(0001) surface of β-Si₃N₄ bearing 6.0 NH₂ and 6.0 NH per square nanometer, band of the antisymmetric N-H stretch of NH2 bonded to Hf (one mode per cell) at the reacting site after the step N-HfCl3* + NH3 → N-HfCl2(NH2)* + HCl (earlier: HfCl4 binds at N-H and loses Cl as HCl), simulation cell of 1.5 nm² by rev-vdW-DF2 (remark: such values missed their lab check in r2SCAN+rVV10; the product may have lower forms) -> harmonic frequency ω 3421 cm^-1
MoOI* → MoI* + O* on Mo(321) by rev-vdW-DF2 -> breaking Mo-O bond distance at the TS 2.53 angstrom, ν_imag of the transition state (magnitude, slab frozen) 109 cm^-1, net Bader charge of the adsorbate at the transition state -1.29 e, ZPE correction to the forward barrier -0.02 eV
diamond cubic silicon, interstitial nitrogen complexed with a substitutional carbon atom (Nᵢ–C_Si), charge-state-specific ground-state geometry by HSE -> change in defect formation energy at -1.5% volumetric strain under hydrostatic deformation, charge state 0 -194 meV, change in defect formation energy at +1.5% volumetric strain under hydrostatic deformation, charge state 0 186 meV, E_f(ε) − E_f(0) for charge state q = 0, biaxial strain ε = -2% in the (001) plane, most favorable orientation -722 meV, E_f(ε) − E_f(0) for charge state q = 0, biaxial strain ε = +2% in the (001) plane, most favorable orientation 112 meV, strain-induced shift in formation energy for the lowest-energy defect orientation, uniaxial stress along [110], -1% strain, q = 0 -232 meV, strain-induced shift in formation energy for the lowest-energy defect orientation, uniaxial stress along [110], +1% strain, q = 0 12 meV
OH- and H-covered GaAs(110), each outermost Ga bearing one OH and each outermost As one H, reaction O-H* + HfCl4 → O-HfCl3* + HCl (first ligand exchange), surface supercell of 1.35 nm² by r²SCAN+rVV10 (remark: this method missed its lab check on barriers) -> surface reaction barrier from the adsorbed reactant, E_act 0.60 eV, TS energy vs. separated reactants -1.14 eV, reverse activation energy from the adsorbed products 0.03 eV, overall activation energy, largest rise from any state to a later one, with desorption included 0.78 eV
GaP (gallium phosphide) in F4̄3m, C_P at the (111) CTB, twinned by rotation, not reflection, net charge -1 by PBEsol on rescaled r²SCAN geometries (VASP) (remark: not checked against measurements; uncertain by about 0.005 eV from the potential step across the fault) -> dopant segregation energy at the site closest to the fault plane, taken from the side of the polar fault with the lower dopant energy, negative values meaning segregation is favored 0.034 eV, dopant segregation energy at the most favorable site near the fault, taken from the side of the polar fault with the lower dopant energy, negative values meaning segregation is favored 0.002 eV
an adlayer of CoCp on Al/Co-terminated CoAl(110), 0.91 nm² cell by rev-vdW-DF2 -> Φ at 1.1 adsorbates per nm² 4.41 eV, q_Bader per adsorbate (average, 1.1 nm⁻²) -0.41 e, Φ at 3.3 adsorbates per nm² 4.24 eV, q_Bader per adsorbate (average, 3.3 nm⁻²) -0.47 e, Φ at 4.4 adsorbates per nm² 4.11 eV, q_Bader per adsorbate (average, 4.4 nm⁻²) -0.43 e
N₂H₄* → NH₂NH* + H* on Rh(211) precovered with 9.4 NH/nm², A = 1.07 nm² by rev-vdW-DF2 (remark: this method missed its lab check on clean surfaces' barriers; the surface itself rearranges) -> forward activation barrier from the adsorbed reactant 1.06 eV, reverse E_a relative to isolated adsorbed products 1.24 eV, transition-state energy relative to the gas-phase reactant 0.34 eV, ΔE_a,app (covered − clean), with gas-phase reference states 1.40 eV
gas-phase dissociative electron attachment e⁻ + CMe4 → tBu⁻ + CH3, parent molecule: neopentane by r²SCAN-D4//ωB97X-D3(BJ) (remark: not checked against measurements) -> thermochemical reaction threshold ΔE(0 K) 3.45 eV
gaseous RhMe2⁻, singlet, anion of: dimethylrhodium by ωB97M-V//ωB97X-D3(BJ) -> electronic energy difference (triplet minus singlet) 0.24 eV
freestanding anatase-phase (I41/amd) TiO₂ nanosheet with (112) faces and 6 cation layers, clean surface by LDA on r²SCAN+rVV10 geometries (remark: not checked against measurements) -> surface formation energy (mean of both faces) 1.09 J m-2, absolute electrostatic potential energy difference between the vacuum regions on either side of the slab 0.01 eV
bare Ag(111), ordered monolayer of the thiol C6H5F9S (R-SH → RS* + ½ H2, R = 1H,1H,2H,2H-perfluorohexyl), 2.78 molecules per nm², 1 per cell by rev-vdW-DF2 (remark: without the metal adatoms that real thiolates bind) -> tail gauche bond count 0 per cell, mean count of surface attachment bonds 3 per molecule, avg. bond length, adsorbate S to substrate Ag 2.69 angstrom
bare amorphous HfO2, reaction Hf* + H(Me2amd)(g) → Hf(Me2amd)* + H* (on O) (Me2amd = N,N'-dimethylacetamidinate) at a top Hf atom (originally bonded to 5 O), 1.19 nm² cell by HSE06-D3(BJ)//r²SCAN+rVV10 (remark: not checked against measurements; one patch of a glass that a learned potential made) -> energy of reaction for ligand uptake -2.75 eV
gaseous Bi(NH2), name: amidobismuth by binary-encounter-Bethe (BEB) theory on Hartree-Fock orbitals with an ωB97M-V threshold (remark: not checked against measurements) -> total electron-impact ionization cross section at the peak 7.77 Å², electron energy at the peak of the ionisation cross section 56 eV
an extra Mo atom in amorphous Ta75Si25, relaxed from the largest voids, mean over sites by r²SCAN (remark: a learned potential made the glass) -> Bader charge of Mo at the saddle point of the lowest-barrier hop -0.50 e, Mo Bader volume in the transition state for the lowest-barrier migration hop 17.4 Å^3, magnetic moment of Mo at the easiest hop's saddle 0.0 μ_B, closest-atom distance from Mo at the transition state of the lowest-barrier diffusion hop 2.45 angstrom
reaction Ta((CH3)3CN)(N(CH3)2)3* → Ta(CH3C(CH2)(CH3)N)(N(CH3)2)3* + H* on Si-terminated TaSi2(10-12) by harmonic transition-state theory on r²SCAN+rVV10//rev-vdW-DF2 (remark: the same calculation in rev-vdW-DF2 missed its lab check on barriers) -> log10 of the forward rate coefficient in s⁻¹ at 200 °C -1.7, log10 of the forward rate coefficient in s⁻¹ at 300 °C 0.6, log10 of the forward rate coefficient in s⁻¹ at 400 °C 2.3, log10 of the reverse rate constant in s⁻¹ at 300 °C, per site at unit coverages -3.5, log10 γ at 300 °C, γ = reaction probability per gas-surface collision -0.3
cleavage of iodine from surface-bound SiI₃CH₃, with SiI₂CH₃ and I both staying adsorbed, on C54-TiSi₂(111) terminated by silicon by harmonic transition-state theory on rev-vdW-DF2 (remark: this method missed its lab check on barriers) -> log10 of the forward rate coefficient in s⁻¹ at 200 °C 9.8, log10 of the forward rate coefficient in s⁻¹ at 300 °C 10.3, log10 of the forward rate coefficient in s⁻¹ at 400 °C 10.7, log10 of the reverse rate constant in s⁻¹ at 300 °C, per site at unit coverages 0.9, log10 γ at 300 °C, γ = reaction probability per gas-surface collision -1.5